Computed values

* hydroxylated α-Al2O3(0001) surface with 5.1 terminal and 5.1 bridging OH groups per nm², surface Al atom (bonded to 3 O, and to Cl of the adsorbate; 1.7 Å below the adsorbate-free surface's top heavy atom) beside reacted SiH2Cl2 (split into ClH3OSi (with OH from the slab, with no bond to the surface) and Cl (on Al)), adsorbed at a surface density of 0.73 × 10¹⁴ per cm²: PBEsol ΔSCF on r²SCAN+rVV10 geometries (remark: its lab check passed, but had no case like this; its calibration, in a metal, may not carry over; other products may be lower) core-level Al 2p3/2 binding energy (from the vacuum level of the adsorbate-free surface, calibrated to one measured line) 79.59 eV
* AlN(0001) surface with three F atoms per four surface Al atoms, surface Al atom (bonded to F and 3 N; 1.8 Å below the adsorbate-free surface's top heavy atom; Al-F 1.66 Å, Al-N 1.88 to 1.91 Å) beside intact adsorbed Hf(NMe2)4, adsorbed at a surface density of 1.00 × 10¹⁴ per cm²: PBEsol ΔSCF on r²SCAN+rVV10 geometries (remark: its lab check passed, but had no case like this; the slab has an unscreened polarization field; partly dissociated, with a bond stretched by over 18%; the slab's own field lowers the top's lines by roughly 0.55 eV against the substrate's; its calibration, in a metal, may not carry over; a bond of the surface opens) core-level Al 2p3/2 binding energy (from the vacuum level of the adsorbate-free surface, calibrated to one measured line) 79.48 eV
* uncovered (111) face of aluminum, surface Al atom (bonded to 6 Al, and to N of the adsorbate; 0.7 Å above the adsorbate-free surface's top heavy atom) beside the adsorbed product of the step SiH3(NiPr2) → SiH3* + NiPr2*, adsorbed at a surface density of 0.91 × 10¹⁴ per cm²: PBEsol ΔSCF on r²SCAN+rVV10 geometries (remark: its lab check passed, but had no case like this; the product may have lower forms) core-level Al 2p3/2 binding energy (from the Fermi level, calibrated to one measured line) 72.74 eV, core-level Al 2p3/2 binding-energy shift (relative to the substrate's own line) 0.10 eV